When TaRhAu2 (space group P4/mmm) is calculated with SCAN, the average DOS within approximately ±0.2 eV of the Fermi level is 1.066 states/eV per atom and the average band velocity magnitude at E$_{F}$ is 2.907 10⁵ m/s.

When Z phase (CrTaN) ((001) in-plane biaxial strain of +1.5%, no out-of-plane cell relaxation) is calculated with DFT (r2SCAN), the average DOS within approximately ±0.2 eV of the Fermi level is 0.367 states/eV per atom, the elastic strain energy is 13.27 meV per atom and the mean in-plane stress (negative in compression) is 12.26 GPa.

We ran DFT (r2SCAN) on monoclinic LaSrO$_{4}$ (space group Cm) (+2.25% equibiaxial strain in (100)) (remark: without LO-TO splitting) and found that its highest Γ-point phonon frequency is 1024 cm-1.

We ran DFT (PBEsol) on orthorhombic Ni$_{2}$ZnCa$_{2}$ (space group Immm) (at the lattice parameters of Ca$_{2}$MgNi$_{2}$) and found that its lowest zone-center optical phonon frequency (negative if imaginary) is 67.23 cm-1.

When hexagonal AlAu$_{2}$Mg (space group P6$_{3}$/mmc) is calculated with hybrid DFT (HSE06), the theoretical VBM–CBM gap is 0.00 eV.

When tetragonal AuAgIr$_{2}$Lu$_{4}$C$_{2}$ (space group I4/mmm) (+2.25% [100]/[001] shear strain) is calculated with DFT (r2SCAN) (remark: without LO-TO splitting), the highest Γ-point phonon frequency is 996 cm-1.

When tetragonal PbSr$_{4}$S$_{5}$ (space group I4/mmm) is calculated with DFT (PBEsol), the volume is 26.4 Å³ per atom.

When orthorhombic Al$_{2}$In$_{3}$P$_{4}$Sb (space group Imm2) (under uniaxial strain of -1.6% in the [100] direction) is calculated with DD-r²SCANH, the theoretical minimum direct band gap is 1.432 eV.

When monoclinic LaNaSeS (space group C2/m) is calculated with DFT (PBEsol), the static k value is 14.7.

We ran MACE-MPA-0 (machine-learned potential) on orthorhombic CuBa$_{2}$O$_{3}$ (space group Immm) (-0.75% equibiaxial strain in (001)) and found that its lowest zone-center optical phonon frequency (negative if imaginary) is 86.15 cm-1.

We ran hybrid DFT (HSE06) on trigonal Zn$_{5}$HgMg$_{2}$Se$_{8}$ (space group P3m1) (at the lattice parameters of Mg$_{2}$HgZn$_{5}$S$_{8}$) and found that its theoretical VBM–CBM gap is 1.92 eV.

When orthorhombic Cd$_{3}$HgSe$_{2}$Te$_{2}$ (space group Amm2) is calculated with DFT (PBEsol), the lowest zone-center optical phonon frequency (negative if imaginary) is 22.38 cm-1, the orientation-averaged phonon thermal conductivity at 300 K is 1.758 W m⁻¹ K⁻¹ and the average lattice thermal conductivity of the isotopically pure crystal at 300 K is 1.769 W m⁻¹ K⁻¹.

We ran DFT-LDA on orthorhombic VTi$_{2}$C$_{3}$ (space group Immm) and found that its theoretical VBM–CBM gap is 0.00 eV.

We ran DFT (PBEsol) on orthorhombic Bi$_{4}$Se$_{3}$O$_{4}$ (space group Amm2) (remark: without LO-TO splitting) and found that its highest Γ-point phonon frequency is 408 cm-1.

When MgPtPdGe (space group Pmmm) is calculated with DFT (r2SCAN), the E$_{f}$ is -0.57 eV/atom.

When rhombohedral Pd$_{3}$Mo (space group R$\bar{3}$m) (+4.5% [1$\bar{1}$00]/[11$\bar{2}$0] shear strain) is calculated with SevenNet-l3i5 (machine-learned potential), the lowest zone-center optical phonon frequency (negative if imaginary) is 54.63 cm-1.